{"compound": "15R-SiC", "space_group": "R3m", "system": "-0.75% isotropic strain within the (0001) plane", "method": "DFT (PBEsol)", "lattice constant a [Å]": 3.059, "cell parameter along the c axis [Å]": 37.85, "density ρ [g/cc]": 3.257, "mean nearest-neighbour distance [Å]": 1.876, "minimum first-shell distance around Si [Å]": 1.875, "maximum distance from Si to its first-shell neighbors [Å]": 1.893, "experiment": "unstrained SiC (15R, R3m): a = 3.08, c = 37.82 Å, density = 3.21 g/cm³"}
{"compound": "B6N5P", "space_group": "Cm", "system": "+1.6% biaxial strain in the (001) plane", "method": "rev-vdW-DF2", "lattice constant a [Å]": 13.35, "b-axis lattice constant [Å]": 2.616, "cell parameter along the c axis [Å]": 8.125, "density ρ [g/cc]": 2.133, "mean nearest-neighbour distance [Å]": 1.492, "minimum first-shell distance around B [Å]": 1.421}
{"compound": "holmium cobalt silicide Ho₂CoSi₂", "space_group": "C2/m", "method": "DFT (PBE)", "lattice constant a [Å]": 10.37, "b-axis lattice constant [Å]": 4.119, "cell parameter along the c axis [Å]": 9.946, "lattice angle β of the conventional cell [°]": 119.2}
{"compound": "chromium cobalt carbide Cr₆Co₆C", "space_group": "Fd3̄m", "method": "DFT (PBE)", "lattice constant a [Å]": 10.34}
{"compound": "strontium hafnium titanium oxide Sr₃HfTiO₇", "space_group": "I4mm", "system": "+2% isotropic strain within the (110) plane", "method": "DFT (r2SCAN)", "lattice constant a [Å]": 4.032, "cell parameter along the c axis [Å]": 20.99, "density ρ [g/cc]": 5.854, "mean nearest-neighbour distance [Å]": 2.158, "minimum first-shell distance around Hf [Å]": 2.016, "maximum distance from Hf to its first-shell neighbors [Å]": 2.126}
{"compound": "titanium ruthenium oxide TiRuO₃", "space_group": "R3c", "system": "5 GPa", "method": "DFT (r2SCAN)", "lattice constant a [Å]": 4.830, "cell parameter along the c axis [Å]": 14.94, "density ρ [g/cc]": 6.498, "mean nearest-neighbour distance [Å]": 1.953, "minimum first-shell distance around Ti [Å]": 1.933, "maximum distance from Ti to its first-shell neighbors [Å]": 2.093}
{"compound": "Y2AlN3", "space_group": "P-3m1", "system": "at 10 GPa", "method": "DFT (PBEsol)", "lattice constant a [Å]": 3.230, "cell parameter along the c axis [Å]": 7.783, "density ρ [g/cc]": 5.827, "mean nearest-neighbour distance [Å]": 2.244, "avg. NN distance at the Al site (6 neighbors) [Å]": 2.155}
{"compound": "CoBN₂", "space_group": "P3̄m1", "system": "8 GPa", "method": "rev-vdW-DF2", "lattice constant a [Å]": 2.570, "cell parameter along the c axis [Å]": 12.04, "density ρ [g/cc]": 4.715, "mean nearest-neighbour distance [Å]": 1.609, "avg. NN distance at the Co site (3 neighbors) [Å]": 1.735}